Simulation summary

| formula | system | method | remark | vacuum level at the polarization's positive face minus that at its negative face [eV] |
|---|---|---|---|---|
| freestanding HfO2 membrane with (001) faces and 6 cation layers, derived from the polar oIII polymorph (Pca2_1) | polar axis c, with 3 H2O taken up on each face per 26 Å² cell, faces named by its polarization as cut | r²SCAN on r²SCAN+rVV10 geometries | not checked against measurements; the film left that phase as it relaxed, and what it became depends on the search; some molecules are loosely bound and turn easily; sensitive to the arrangement of H | 0.88 |